DFT results

[PBE] In3Ga2AsSb4 (R3m, No. 160), (11-20) surface, thickness t = 6.8 Å: VBM depth below vacuum = 4.67 eV